Simulation summary

## WPt5 in P4/mmm, at 15 GPa
GGA-PBEsol results
N(E) within ~0.2 eV of EF: 1.115 states/eV per atom

## Pt6Cu3AlIn2 in No. 12
r²SCAN results
bulk modulus B: 197 GPa

## Co2AuCu2In in No. 156, pressure: 8 GPa
r²SCAN results
N(E) within ~0.2 eV of EF: 0.665 states/eV per atom
spin polarisation near the Fermi level: -55.93 %
maximum spin magnetic moment on a single atom: 1.456 μ_B

## CdZn5Se4Te2 in No. 157, ε_biax = +0.8% in the (0001) plane
HSE results
calculated band gap: 1.88 eV

## chromium selenide bromide in No. 12, 120° magnetic spiral
HSE12 results
net magnetic moment μ: 0.00 Bohr magnetons per atom

## Ti3V3C4 in P3m1
r²SCAN results
net magnetic moment μ: 0.11 Bohr magnetons per atom

## C4N4O4Ge in P21/c, on the lattice of C4N4O4Si
HSE06+D3(BJ) results
calculated band gap: 6.85 eV

## BaTiO3 in P21/m
HSE06+BSE results
ground-state direct-exciton binding energy: 1.460 eV
E_opt (first bright exciton): 3.885 eV
n at 589 nm including e–h interaction: 1.941
expt.: BaTiO3 (perovskite, P4mm): refractive index 2.4

## WCu2Co in R-3m
PET-OMat-S (machine-learned potential) results
elastic stiffness coefficient c11: 249.0 GPa
elastic stiffness coefficient c12: 220.6 GPa
elastic stiffness coefficient c13: 97.11 GPa
elastic stiffness coefficient c33: 298.9 GPa
elastic stiffness coefficient c44: 63.08 GPa

## zinc metasilicate in No. 161
SevenNet-0 (machine-learned potential) results
Voigt–Reuss–Hill shear modulus: 118.0 GPa
isotropic Young's modulus in the Voigt–Reuss–Hill (VRH) scheme: 299.1 GPa
elastic stiffness coefficient c11: 438.6 GPa
elastic stiffness coefficient c12: 186.7 GPa
elastic stiffness coefficient c13: 100.3 GPa
elastic stiffness coefficient c33: 325.6 GPa

## BaMg5Cd2 in No. 71
MACE-MPA-0 (machine-learned potential) results
wavenumber of the lowest-lying optical phonon at the Brillouin zone centre (negative if imaginary): 55.08 cm⁻¹

## pyrochlore-type indium pyrosilicate, ε_biax = -1% in the (001) plane
r²SCAN results
electron effective mass m*: 0.31 m₀